Calculated properties

Q: What does DFT (r2SCAN) give for TlRh2O4 [Pmmn]?
A: The magnetization M is 0.0 μB/atom.

Q: What does r2SCAN+rVV10 give for Li$_7$BiTe$_2$ [I4/mmm, No. 139]?
A: The magnetization M is 0.0 μB/atom.

Task: estimate the DFT (r2SCAN) result for Al4Mo5ReN12 [P-62m].
Answer: magnetization M 0.0 μB/atom

Q: What does DFT (r2SCAN) give for Hg$_5$Ga$_6$O$_{14}$ [Cmc2$_1$, No. 36]?
A: The magnetization M is 0.0 μB/atom.

Task: estimate the DFT (r2SCAN) result for ScTi4N4 [I4/m].
Answer: magnetization M 0.0 μB/atom

Q: What does DFT (r2SCAN) give for BaTi$_6$O$_{12}$ [R$\bar{3}$, No. 148]?
A: The magnetization M is 0.1 μB/atom.

Task: estimate the DFT (r2SCAN) result for Al$_4$Si$_{33}$C$_{36}$ [P3m1, No. 156].
Answer: magnetization M 0.0 μB/atom

Task: estimate the hybrid DFT (HSE06) result for Ba3TeO6 [P-1].
Answer: magnetization M 0.0 μB/atom

Q: What does DFT-PBEsol give for AgHg [Pmma, No. 51]?
A: The magnetization M is 0.0 μB/atom.

Q: What does DFT (LDA) give for TiPd3 [P63/mmc]?
A: The magnetization M is 0.0 μB/atom.

Q: What does hybrid DFT (HSE06) give for vysotskite (PdS) [P42/m]?
A: The magnetization M is 0.0 μB/atom.

Q: What does r2SCANh give for TiTa$_2$Sb(PO$_4$)$_6$ [R3, No. 146]?
A: The magnetization M is 0.0 μB/atom.

Task: estimate the DFT (r2SCAN) result for Zn$_3$Al$_6$SiP$_4$Se$_8$ [I$\bar{4}$, No. 82].
Answer: magnetization M 0.0 μB/atom

Task: estimate the DFT (r2SCAN) result for Ni21B6Sb2 [Fm-3m].
Answer: magnetization M 0.1 μB/atom

Q: What does hybrid DFT (HSE06) give for MgBeAlF7 [P21/c]?
A: The magnetization M is 0.0 μB/atom.

Q: What does hybrid DFT (HSE06) give for SrCaW$_2$O$_8$ [P$\bar{1}$, No. 2]?
A: The magnetization M is 0.0 μB/atom.